First-principles data

Within r²SCAN, TaV₃Mo₈ [Cmmm] is found to have an electrons per atom (filled shells, Ta 5d) of 3.9, a band centre from the Fermi level (filled shells, Ta 5d) of -2.56 eV, an electrons per atom (filled shells, V 3d) of 3.9, a band centre from the Fermi level (filled shells, V 3d) of -1.57 eV, an electrons per atom (filled shells, Mo 4d) of 5.2 and a band centre from the Fermi level (filled shells, Mo 4d) of -2.57 eV.